Calculated properties

LiZnGaSe₃ (space group Cm, #8) was studied in r2SCAN+rVV10, where its calculated E_P at the smallest direct gap equals 1.87 eV.
Within r2SCAN+rVV10, anti-Th3P4-type Pr₄Bi₃ is found to have a V/N of 32.9 Å^3/atom.